BiGeTe3 (P-31m); r2SCAN; magnetic moment per atom 0.0 Bohr magnetons per atom
Co3Be5 (Cmmm); r2SCAN; magnetic moment per atom 0.0 Bohr magnetons per atom